Computed values

Formula; Symmetry; Method; Result
BaCoZn3; Pm-3m, cubic; r2SCAN; "shear modulus μ 28.3 GPa; tensile modulus 73.3 GPa; transverse contraction ratio 0.30; crystallographic density Dx 6.18 g/cm^3; bulk modulus B 60.3 GPa; universal anisotropy index A^U 2.1"
CaTiSb; P4/nmm, tetragonal; r2SCAN; volume 25 A^3/atom